Computed values

- TiVCN (P4/mmm), +1% uniaxial strain along [001]: CHGNet 0.3.0 (machine-learned potential) energy relative to the unstrained cell 0.598 meV/atom, uniaxial stress, positive in tension 1.741 GPa
- Al2PAs (R3m), -3% uniaxial strain along [0001]: DFT-r2SCAN energy relative to the unstrained cell 9.361 meV/atom, uniaxial stress, positive in tension -4.535 GPa
- tetragonal ordered W0.5Mo0.5O3 (#99), +0.75% biaxial strain in the (001) plane: PET-MAD-S 1.6 (machine-learned potential) energy relative to the unstrained cell 1.796 meV/atom, mean in-plane stress, positive in tension 2.732 GPa
- orthorhombic TiZrGe (#63), +2.4% biaxial strain in the (001) plane: RPBE energy relative to the unstrained cell 15.07 meV/atom, mean in-plane stress, positive in tension 5.068 GPa
- CuAu-ordered Ga0.5Al0.5N, +4.5% shear strain between [110] and [001]: WC energy relative to the unstrained cell 11.14 meV/atom, shear stress 7.196 GPa
- rhombohedral Sn5Ge6Si3 (#160), -1.5% biaxial strain in the (0001) plane: GFN1-xTB (tight binding) energy relative to the unstrained cell 4.089 meV/atom, mean in-plane stress, positive in tension -1.704 GPa
- triclinic ordered MgSn0.25Ge0.25Si0.5N2 (#1), +2.25% uniaxial strain along [100], other dimensions held: DFT-PBE energy relative to the unstrained cell 4.622 meV/atom, uniaxial stress, positive in tension 5.693 GPa
- β-nickel monoaluminide, +2% uniaxial strain along [110], other dimensions held: PET-OMat-S (machine-learned potential) energy relative to the unstrained cell 4.115 meV/atom, uniaxial stress, positive in tension 5.365 GPa
- rhombohedral TiMo2Ni9 (#160), -0.5% uniaxial strain along [0001]: PET-OMat-S (machine-learned potential) energy relative to the unstrained cell 0.252 meV/atom, uniaxial stress, positive in tension -1.349 GPa
- SiGeO4 (P21/c), +1.5% biaxial strain in the (001) plane: PET-OMat-S (machine-learned potential) energy relative to the unstrained cell 4.960 meV/atom, mean in-plane stress, positive in tension 5.761 GPa
- monoclinic SnSi6C3 (#8), +1.8% shear strain between [100] and [010]: PET-OMAD-S (machine-learned potential) energy relative to the unstrained cell 0.825 meV/atom, shear stress 1.073 GPa
- orthorhombic Pb3Si5 (#25), -2% biaxial strain in the (001) plane: DFT-PBE (remark: doubtful) energy relative to the unstrained cell 4.399 meV/atom